Calculated properties

Al5In2P7 in #119, at the lattice parameters of In2Al5As7 by HSE06 hybrid DFT -> calculated minimum direct band gap 2.224 eV
InS in #166, -3% (0001) biaxial strain by PET-OMAD-S+D3(BJ) (machine-learned potential) -> strain energy per atom 15.15 meV/atom, mean in-plane stress σ_∥ (positive = tensile) -3.479 GPa